Computed values

[GGA-PBE] CaPdCoAs2 in I-4m2: density of states within about 0.4 eV of the Fermi level = 0.640 states/eV per atom, largest spin moment on one atom = 1.208 μB
[BLYP] RuGe2 in Cmce: density of states within about 0.4 eV of the Fermi level = 0.695 states/eV per atom
[GGA-PBEsol] HfZr2N3 in C2/m, -3% uniaxial strain along [001], other dimensions held: density of states within about 0.4 eV of the Fermi level = 0.304 states/eV per atom, energy relative to the unstrained cell = 16.78 meV/atom, uniaxial stress, positive in tension = -15.84 GPa
[WC] Ga2InB3P6 in P3m1: density of states within about 0.4 eV of the Fermi level = 0.279 states/eV per atom
[r²SCAN] In3Cu5O4 in C2/m: density of states within about 0.4 eV of the Fermi level = 0.211 states/eV per atom
[PW91] HfCo4Al8 in I4/mmm: density of states within about 0.4 eV of the Fermi level = 0.627 states/eV per atom
[GGA-PBE] Ba2Pd7Hg3O14 in C2/m: density of states within about 0.4 eV of the Fermi level = 0.185 states/eV per atom
[AM05] NbCo in Pm-3m, -0.5% uniaxial deformation along [111]: density of states within about 0.4 eV of the Fermi level = 1.274 states/eV per atom, largest spin moment on one atom = 1.012 μB
[rev-vdW-DF2] WReSe2Te2 in P3m1: density of states within about 0.4 eV of the Fermi level = 0.453 states/eV per atom, spin polarisation near the Fermi level = 8.44 %, largest spin moment on one atom = 0.423 μB
[LAK] ThTiB4 in Cmmm: density of states within about 0.4 eV of the Fermi level = 0.286 states/eV per atom
[GGA-PBEsol] ordered IrNi3Ge0.5Si3.5 in Pm, -0.5% biaxial strain parallel to (001): density of states within about 0.4 eV of the Fermi level = 0.268 states/eV per atom, energy relative to the unstrained cell = 0.584 meV/atom, mean in-plane stress, positive in tension = -1.502 GPa
[DFT-LDA] W2GeSi3 in I41md, -1% uniaxial strain along [001] (remark: doubtful): density of states within about 0.4 eV of the Fermi level = 0.144 states/eV per atom